Calculated properties

[rev-vdW-DF2] TaNb2MoS8 in P-6m2: electronic density of states near the Fermi level (within about 0.4 eV) = 0.532 states/eV per atom, maximum site-projected spin moment = 0.000 μB